Computed values

## RuAl (CsCl prototype), Σ5 (310)[001] symmetric tilt GB, Al on Ru site, antisite on the Ru sublattice, 2.5 Å from the boundary plane, areal density 1/0.84 nm⁻²
r2SCAN meta-GGA results
remark: not checked against measurements
segregation energy from substitutional solution in the RuAl bulk (negative when the solute is bound): 0.57 eV

## Cl solute at the fcc Ir Σ5 (001) twist boundary, dopant on Ir site, 2.71 dopant atoms/nm²
PBEsol+SOC + Landauer transport results
remark: the same calculation in r2SCAN missed its lab check on pure metals' clean boundaries; may not be converged
change in specific resistance relative to the clean grain boundary: 0.146 fΩ m²
specific resistance (resistance × area): 0.758 fΩ m²
1 − T̄ (T̄ = mean electron transmission probability): 59.3 %
Landauer–Büttiker conductance per unit area: 0.7824 ×10¹⁵ S/m²

## adsorbed Rh(C$_{2}$H$_{4}$)$_{2}$(acac) on rhodium (211) carrying 11.2 H adatoms/nm², 1.78 nm² cell, acac: acetylacetonate
rev-vdW-DF2 results
net adsorbate charge (Bader partitioning of the electron density): -0.02 e
ΔΦ (after minus before adsorption): -1.18 eV
ω$_{max}$ of the adsorbate (harmonic): 3112 1/cm

## O solute atom in the [001]-tilt Σ5 (310) symmetric grain boundary of bcc W, site of lowest segregation energy, one solute atom per 0.79 nm²
r2SCAN meta-GGA results
solute-to-nearest-W distance for the O solute: 2.01 Å
QTAIM charge of the O solute: -1.28 e
V$_{Voronoi}$ of the O solute: 11.4 Å^3

## amorphous In2O3, O atom (of a hydroxyl; neighbours In at 2.21 Å (which has 6 O), In at 2.24 Å (6 O), In at 2.25 Å (6 O); H at 0.969 Å; 0.97 Å from the defect) at two interstitial H from a split H2 (charge 0; as one H on metal and a hydroxyl; the metals nearest to either H are In at 1.7 Å, In at 2.7 Å, In at 2.8 Å, In at 2.9 Å and In at 3.2 Å)
HSE06 ΔSCF on r2SCAN geometries results
remark: a learned potential made the glass; includes a lasting rearrangement of the glass
ΔE$_{B}$(O 1s) with respect to the pristine-film O average: 1.92 eV

## TaN(100) (cubic, clean, distorted), N atom (bonded to 2 C and Hf, and to Ta of the surface; N-C 1.47 to 1.48 Å, N-Hf 2.13 Å, N-surface Ta 2.37 Å) of intact adsorbed Hf(NEtMe)4, coverage 0.65 × 10¹⁴ cm⁻²
PBEsol ΔSCF on r2SCAN+rVV10 geometries results
remark: its lab check passed, but had no case like this; the thin slab distorts; the surface is metastable, as it has a lower form; the slab is probably too thin, so it may be 0.4 eV off; the hole is probably overscreened in this small cell
BE(N 1s) relative to the Fermi edge with single-line experimental calibration: 399.81 eV
nitrogen 1s core-electron binding energy shift (ΔCEBE) from the same level in the substrate: 1.18 eV

## gas-phase dissociative electron attachment e⁻ + Mg(SiMe3)Cl → Mg(SiMe3)⁻ + Cl
r2SCAN-D4//ωB97X-D3(BJ) results
remark: not checked against measurements
thermochemical threshold at 0 K: 4.03 eV

## amorphous Ru54Al36N10, melt-quenched
GGA-PBEsol results
remark: a learned potential made the glass
density: 8.20 g/cm³